First-principles data

Ga7Al7O18 (R32) was studied in hybrid DFT (HSE06), where its computed least direct gap equals 2.63 eV.

Within DFT (r2SCAN), samarium dititanate (Fd3̄m, No. 227) (remark: 4f levels left out) is found to have a computed least direct gap of 3.30 eV. Experiment gives it a band gap of 3.5 eV.

Within hybrid DFT (HSE06), YAP (yttrium orthoaluminate) is found to have a computed least direct gap of 7.35 eV and a computed band gap with spin-orbit coupling of 7.33 eV.

In₂S₂Se (R3̄m, No. 166) was studied in hybrid DFT (HSE06), where its computed least direct gap equals 1.40 eV and its computed band gap with spin-orbit coupling equals 1.04 eV.

AlLiMg₂SSe₂Te (R3̄m, No. 166) was studied in DFT (r2SCAN), where its computed least direct gap equals 1.88 eV.

YAgCdF₆ (yttrium silver cadmium fluoride) (P6̄, No. 174) was studied in hybrid DFT (HSE06), where its computed least direct gap equals 4.49 eV and its computed band gap with spin-orbit coupling equals 4.15 eV.

Within HSEsol, Mg₃SeTe₂ (Cc, No. 9) is found to have a computed least direct gap of 3.13 eV, a computed band gap with spin-orbit coupling of 2.90 eV, a density of 3.70 g/cm³ and an energy above competing phases of 20 meV/atom.

spinel cadmium aluminate (Fd3̄m, No. 227) was studied in hybrid DFT (HSE06), where its computed least direct gap equals 4.49 eV and its computed band gap with spin-orbit coupling equals 4.49 eV.